compound & space group & case & theory & remark & E$_{form}$ [eV] \\
\hline
Y$_3$MoC$_3$ & Cmcm, #63 & neutral Y-site vacancy (site 1 of 2), 28-atom cell, from the pure elements & DFT-HSE06 & doubtful: it includes the strain energy of another functional's geometry & 4.24 \\
Ba$_2$SrPt$_7$B$_2$ & C2/m, #12 & neutral B-site vacancy, 36-atom cell, from the pure elements & BEEF-vdW & doubtful: it includes the strain energy of another functional's geometry & 0.82 \\
Ti$_5$Nb$_5$Mo$_2$ & C2/m, #12 & neutral antisite Ti on the Nb sublattice (next to 4 Nb and 10 Ti), 36-atom cell, from the pure elements & SevenNet-l3i5 (machine-learned potential) & - & 0.14 \\
Nb$_2$Cr$_3$Al & R$\bar{3}$m, #166 & neutral antisite Nb on the Cr sublattice, 24-atom cell, from the pure elements & DFT-PBEsol & - & 0.68 \\
La$_2$Al$_2$Ge & Cmcm, #63 & neutral Ge self-interstitial, 30-atom cell, from the pure elements & MACE-MPA-0 (machine-learned potential) & - & 1.57 \\
Sc2GeN & R-3m & neutral Ge vacancy, 28-atom cell, from the pure elements & TM & doubtful: it includes the strain energy of another functional's geometry & 2.31 \\
V$_2$RhC & P6$_3$/mmc, #194 & neutral antisite Rh on the vanadium sublattice, 32-atom cell, from the pure elements & r2SCAN+SOC & doubtful: it includes the strain energy of another functional's geometry & 1.70 \\
CaScCuS2Te & Cmcm & neutral Cu vacancy, 36-atom cell, from the pure elements & DFT-r2SCAN & - & 0.32 \\
ZrTa3V8 & P3m1 & neutral V vacancy (site 1 of 4), 36-atom cell, from the pure elements & DFT-HSE06 & doubtful: it includes the strain energy of another functional's geometry & 2.78 \\
cabriite (Pd$_2$CuSn) & - & neutral antisite Sn on the Cu sublattice (next to 2 Cu, 6 Pd and 4 Sn), 32-atom cell, from the pure elements & MACE-MPA-0 (machine-learned potential) & - & 0.33 \\
InAlAsSb & R3m, #160 & neutral As-site vacancy (next to 3 Al and 1 In), 32-atom cell, from the pure elements & DFT (LDA) & doubtful: it includes the strain energy of another functional's geometry & 3.24 \\
Ra$_2$LaOsO$_6$ & Fm$\bar{3}$m, #225 & neutral interstitial Cu atom, 30-atom cell, from the pure elements & DFT-PBEsol & not the ground state & 3.51 \\
LiInRh$_4$O$_8$ & F$\bar{4}$3m, #216 & neutral O-site vacancy (next to 1 In and 3 Rh), 28-atom cell, from the pure elements & DFT-HSE06 & doubtful: it includes the strain energy of another functional's geometry & 3.09 \\
Mn$_6$ZnGeN$_2$ & P4/mmm, #123 & neutral antisite N on the Zn sublattice, 40-atom cell, from the pure elements & DFT-r2SCAN & doubtful: the cell's symmetry or starting geometry may have kept it from a lower structure & 4.08 \\
La$_3$Au$_3$Zn$_8$ & P$\bar{1}$, #2 & neutral antisite Zn on the La sublattice (17-fold site), 28-atom cell, from the pure elements & DFT-r2SCAN & - & 2.63 \\
RhF3 & Fd-3m & neutral F vacancy, 32-atom cell, F-rich & DFT (LDA) & doubtful: it includes the strain energy of another functional's geometry & 4.35 \\
ScVPd$_{14}$ & P4/mmm, #123 & neutral Pd-site vacancy (site 3 of 5), 32-atom cell, from the pure elements & DFT-PBEsol & - & 1.87 \\
HfTi$_2$Te$_6$ & - & neutral antisite Hf on the Ti sublattice in a sheet, 36-atom cell, from the pure elements & PET-OMat-S (machine-learned potential) & - & -0.33 \\
NaY$_2$AgSe$_4$ & P2/m, #10 & neutral Ag-site vacancy, 32-atom cell, from the pure elements & DFT (LDA) & doubtful: it includes the strain energy of another functional's geometry & 0.54 \\
Ga$_4$P$_3$As & Cc, #9 & neutral interstitial H atom, 32-atom cell, from the pure elements & DFT (LDA) & doubtful: it includes the strain energy of another functional's geometry & 1.43 \\
ScFe4Si2 & P42/mnm & neutral Si-on-Fe antisite, 28-atom cell, from the pure elements & DFT-PBEsol & doubtful & -0.24 \\
TiHfTaSe6 & P3m1 & neutral H interstitial, 36-atom cell, from the pure elements & r2SCAN-L & doubtful: it includes the strain energy of another functional's geometry & 0.78 \\
La$_3$CoAl$_3$Sn$_2$ & P31m, #157 & neutral Sn-site vacancy, 27-atom cell, from the pure elements & DFT-PBEsol & - & 2.00 \\
Ba$_4$Au$_5$Ge$_3$ & Cm, #8 & neutral Au-site vacancy (next to 3 Ge), 36-atom cell, from the pure elements & DFT-r2SCAN & - & 1.68 \\
Na$_2$ScAgCl$_6$ & R3, #146 & neutral Cl-site vacancy (site 1 of 2), 30-atom cell, from the pure elements & DFT-PBEsol & - & 4.06 \\
MgPb$_3$Sn$_2$Se$_6$ & P3m1, #156 & neutral antisite Pb on the Se sublattice (site 6 of 6), 36-atom cell, from the pure elements & MACE-MPA-0 (machine-learned potential) & - & 2.67 \\
Ca2Pb & Pnma & neutral Cu interstitial, 24-atom cell, Pb-rich & PBEsol+D3(BJ) & doubtful: it includes the strain energy of another functional's geometry & 1.08 \\
Sc$_3$CoAl$_3$Sn$_2$ & P31m, #157 & neutral interstitial C atom, 27-atom cell, from the pure elements & DFT (LDA) & doubtful: it includes the strain energy of another functional's geometry & 0.48 \\
PdRhSe$_3$ & R$\bar{3}$, #148 & neutral Rh-site vacancy, 30-atom cell, from the pure elements & r2SCAN+D3(BJ)-ATM & - & 1.65 \\
Sc5PS4 & Immm & neutral S interstitial, 30-atom cell, from the pure elements & PET-MAD-S 1.6 (machine-learned potential) & - & 2.77 \\
La$_6$GeP$_2$Te$_3$ & P$\bar{1}$, #2 & neutral La-site vacancy (next to 2 Ge, 1 P and 3 Te), 36-atom cell, from the pure elements & DFT-HSE06 & doubtful: it includes the strain energy of another functional's geometry & 4.30 \\
cesium tetrachloroferrate(III) & Pnma, #62 & neutral interstitial Li atom, 24-atom cell, from the pure elements & DFT-r2SCAN & - & -2.20 \\